orthorhombic Nb2 Pd3 Se8 (Pbam) by r2SCAN -> rms displacement at 298 K (Se, a) 0.099 Å, rms displacement at 298 K (Se, b) 0.096 Å, rms displacement at 298 K (Se, c) 0.095 Å